{"formula": "MnWSe4", "sg": "P2/c", "xc": "PBEsol", "average distance from the Mn site to its 6 nearest neighbors [Å]": 2.386}